Computed values

* Ta₃Fe (Fm3̄m): GGA-PBEsol density of states within about 0.4 eV of the Fermi level 0.796 states/eV per atom
* YTh₃ (Pm3̄m), neutral Th_Y center, simulation box of 32 atoms: r²SCAN density of states within about 0.4 eV of the Fermi level 1.499 states/eV per atom
* K₃Pb (Pm3̄m): GGA-PBEsol (remark: doubtful) density of states within about 0.4 eV of the Fermi level 0.871 states/eV per atom, energy of mixing from K and Pb in the Fm-3m structure 10.34 meV/atom
* ZrSSe (P-6m2), neutral Se vacancy, 24-atom cell: PBE+D3(BJ) density of states within about 0.4 eV of the Fermi level 0.389 states/eV per atom
* NbSiC₂ (P3m1), P_Si center (site 1 of 3), on 1 of 9 sublattice sites: AM05 density of states within about 0.4 eV of the Fermi level 0.373 states/eV per atom
* CoTe2 (Pnnm): GGA-PBE density of states within about 0.4 eV of the Fermi level 0.734 states/eV per atom
* Ta4N5 (I4/m), neutral N interstitial, 36-atom cell: DFT-LDA density of states within about 0.4 eV of the Fermi level 0.172 states/eV per atom
* MgCu2ZrC2 (P4/mmm), N substituting for C, 25% N: RPBE density of states within about 0.4 eV of the Fermi level 0.419 states/eV per atom
* PtSeTe (Cm): GGA-PBEsol density of states within about 0.4 eV of the Fermi level 0.358 states/eV per atom
* SrIr₂ (Fd3̄m): r²SCAN density of states within about 0.4 eV of the Fermi level 0.898 states/eV per atom
* SnSi3 (P-6m2), Sb substituting for Si (next to 4 Si), 1 in 24: r²SCAN density of states within about 0.4 eV of the Fermi level 0.124 states/eV per atom
* TaNb₅CN₂ (Cm): GGA-PBE density of states within about 0.4 eV of the Fermi level 0.376 states/eV per atom, energy of mixing from Ta6CN2 and Nb6CN2 in the P-31m structure -2.540 meV/atom
* CrGe₂Se₃ (Immm): SCAN density of states within about 0.4 eV of the Fermi level 0.258 states/eV per atom, spin polarisation near the Fermi level 97.67 %, largest spin moment on one atom 3.842 μB
* ordered Ta₀.₅Nb₂.₅S₂O₂ (Pm): GGA-PBE density of states within about 0.4 eV of the Fermi level 0.404 states/eV per atom
* ordered Ta₀.₅Nb₀.₅N (P6̄): r²SCAN (remark: doubtful) density of states within about 0.4 eV of the Fermi level 0.117 states/eV per atom
* NiCoSi₄ (R3̄m): SCAN density of states within about 0.4 eV of the Fermi level 0.182 states/eV per atom